Simulation summary

LDA run on RuPt (Pmma) finished: density of states within about 0.4 eV of the Fermi level = 1.489 states/eV per atom
r2SCAN run on SnZn2AuCa (Fmm2, orthorhombic) finished: density of states within about 0.4 eV of the Fermi level = 0.394 states/eV per atom
r²SCAN+SOC run on MoW2VSi8 (Cmmm, orthorhombic) finished: density of states within about 0.4 eV of the Fermi level = 0.235 states/eV per atom
r²SCAN+rVV10 run on Sc3SiC (Pm-3m, cubic) finished: density of states within about 0.4 eV of the Fermi level = 0.420 states/eV per atom
PBEsol run on In3Pd3Pt3Sc2Zr (Imm2, orthorhombic) finished: density of states within about 0.4 eV of the Fermi level = 0.515 states/eV per atom, shear modulus (Hill average) = 38.15 GPa, Young's modulus (Hill average) = 105.8 GPa, highest zone-centre vibration of the computed cell = 226.5 cm⁻¹, Poisson's ratio (Hill average) = 0.386, longitudinal speed of sound in a polycrystal = 4.235 km/s
r2SCAN run on GaLa (P2_1/m, monoclinic) finished: density of states within about 0.4 eV of the Fermi level = 0.879 states/eV per atom
r²SCAN+rVV10 run on ordered Zr0.5Ti1.5PbO2 (Amm2, orthorhombic) finished: density of states within about 0.4 eV of the Fermi level = 0.537 states/eV per atom, spin polarisation near the Fermi level = 65.46 %, largest spin moment on one atom = 0.765 μB, energy of mixing from Zr2PbO2 and Ti2PbO2 in the I4/mmm structure = 1.151 meV/atom
r2SCAN run on Ta2NbV3AsP5 (Cm) finished: density of states within about 0.4 eV of the Fermi level = 0.328 states/eV per atom, energy of mixing from Ta2Nb4AsP5 and Ta2V4AsP5 in the Cm structure = 4.571 meV/atom
PBEsol run on B2 AgY finished: density of states within about 0.4 eV of the Fermi level = 0.807 states/eV per atom
optB88-vdW run on ScAu4Sn (F-43m) finished: density of states within about 0.4 eV of the Fermi level = 0.623 states/eV per atom
HSE06 run on AlW4C (I422, tetragonal) finished: density of states within about 0.4 eV of the Fermi level = 0.429 states/eV per atom, highest zone-centre vibration of the computed cell = 539.2 cm⁻¹
r2SCAN run on ordered In3Se1.5S0.5 (Pm, monoclinic) finished: density of states within about 0.4 eV of the Fermi level = 0.222 states/eV per atom, highest zone-centre vibration of the computed cell = 191.2 cm⁻¹, energy of mixing from In3Se2 and In3S2 in the R-3m structure = 3.190 meV/atom
r2SCAN run on Mg2Y6Ga3Si (I4mm), -2.4% biaxial strain in the (001) plane finished: density of states within about 0.4 eV of the Fermi level = 0.591 states/eV per atom, energy relative to the unstrained cell = 6.178 meV/atom, mean in-plane stress, positive in tension = -1.490 GPa
HSE06 run on VTi2C2Si (P-6m2, hexagonal) finished: density of states within about 0.4 eV of the Fermi level = 0.317 states/eV per atom
r2SCAN run on Nb2MoCN2 (Amm2) finished: density of states within about 0.4 eV of the Fermi level = 0.191 states/eV per atom, highest zone-centre vibration of the computed cell = 662.5 cm⁻¹
r²SCAN+SOC run on cobalt digermanide (Cmce, orthorhombic), +1.5% biaxial strain in the (001) plane, other dimensions held finished: density of states within about 0.4 eV of the Fermi level = 0.423 states/eV per atom
HSE06 run on ordered PdTe0.75Se1.25 (P3m1, trigonal) finished: density of states within about 0.4 eV of the Fermi level = 0.329 states/eV per atom, highest zone-centre vibration of the computed cell = 220.2 cm⁻¹, energy of mixing from PdTe2 and PdSe2 in the P-3m1 structure = 2.969 meV/atom
r²SCAN+rVV10 run on AlY3O (Pm-3m, cubic) finished: density of states within about 0.4 eV of the Fermi level = 0.574 states/eV per atom
SOGGA run on Rh6W2MoMg3 (Cmmm, orthorhombic) finished: density of states within about 0.4 eV of the Fermi level = 0.593 states/eV per atom, energy of mixing from MgWRh2 and MgMoRh2 in the P4/mmm structure = -2.453 meV/atom
WC run on Ir2AgSc3 (P-3m1, trigonal) finished: density of states within about 0.4 eV of the Fermi level = 0.502 states/eV per atom
HISS run on GaAl2Zn6V3 (C2/m, monoclinic), at 6 GPa finished: density of states within about 0.4 eV of the Fermi level = 0.202 states/eV per atom
HISS run on ordered Ta0.5Nb1.5GaB (Cm, monoclinic) finished: density of states within about 0.4 eV of the Fermi level = 0.265 states/eV per atom, energy of mixing from Ta2GaB and Nb2GaB in the R3m structure = 2.017 meV/atom
LDA run on ordered Mg2Pd3Sb0.5As0.5 (C2/m, monoclinic) finished: density of states within about 0.4 eV of the Fermi level = 0.343 states/eV per atom
r2SCAN run on Ir4PdAuZn6 (I4/mmm), -1% uniaxial strain along [001] finished: density of states within about 0.4 eV of the Fermi level = 0.424 states/eV per atom, energy relative to the unstrained cell = 0.627 meV/atom, uniaxial stress, positive in tension = -1.540 GPa
WC run on TiZrN (Cmmm, orthorhombic) finished: density of states within about 0.4 eV of the Fermi level = 0.566 states/eV per atom
HSEsol run on ordered Ga2.5In1.5N3As (P3m1, trigonal) finished: density of states within about 0.4 eV of the Fermi level = 0.074 states/eV per atom
PBEsol run on ordered Co2Si0.5Ge0.5 (Imma, orthorhombic) finished: density of states within about 0.4 eV of the Fermi level = 1.083 states/eV per atom, spin polarisation near the Fermi level = -55.87 %, largest spin moment on one atom = 0.992 μB
r²SCAN+SOC run on Sn2InCu4Au (Pmm2, orthorhombic) finished: density of states within about 0.4 eV of the Fermi level = 0.398 states/eV per atom
TPSS run on AlMoNbTi (P4mm, tetragonal) finished: density of states within about 0.4 eV of the Fermi level = 0.576 states/eV per atom
r2SCAN run on ordered Zr0.75Hf0.25Al2 (P3m1, trigonal) finished: density of states within about 0.4 eV of the Fermi level = 0.335 states/eV per atom
PBEsol run on InAgTe2O8 (C2/m, monoclinic), on the lattice of AgInSe2O8 finished: density of states within about 0.4 eV of the Fermi level = 0.218 states/eV per atom
PBEsol run on Co5Al3 (Im-3m) finished: density of states within about 0.4 eV of the Fermi level = 0.894 states/eV per atom, spin polarisation near the Fermi level = -33.67 %, largest spin moment on one atom = 1.678 μB